DFT results

compound & symmetry & functional & average electron effective mass [m_0] \\
\hline
LiAc3V2O9 & C2 & r²SCAN+U & 2.50 \\
K5Pr4Si4O16F & I-4 & DFT-r2SCAN & 1.00 \\